## CH3C(C)CHC(C)CH3 adsorbed on Ru(0001) with a precoverage of 2.0 CN nm⁻², 1.02 nm² cell
RPBE//rev-vdW-DF2 results
remark: the same calculation in rev-vdW-DF2 missed its lab check on clean surfaces
formation energy (against CH4(g) and H2(g)): 7.27 eV
change in adsorption energy from the clean surface (positive if weaker): 0.13 eV

## water impurity in amorphous InGaZnO4 (one extra H2O, in molecular form or as two OH groups), at a site beside a void where it rests at charge 0 as two hydroxyls, with O bonded to Zn at 2.09 Å, In at 2.16 Å, In at 2.56 Å, and O bonded to In at 2.16 Å, In at 2.18 Å, Fermi level at the conduction band minimum, against water vapour
DD-PBE0 results
remark: a learned potential made the glass; not checked against measurements, and a related check on crystals missed; without dispersion; one site in one model
formation energy (charge 0): -0.67 eV

## MoF adsorbed on Mo(110) precovered with 10.7 C per nm², 1.12 nm² cell
rev-vdW-DF2 results
remark: this method missed its lab check on clean surfaces; the surface itself rearranges; the layer rearranges into a lower form than its reference; the layer has a lower arrangement that the search missed; may include a further rebuilding of the surface
formation energy (against Mo(s), HF(g) and H2(g)): -1.95 eV
change in adsorption energy from the clean surface (positive if weaker): -1.61 eV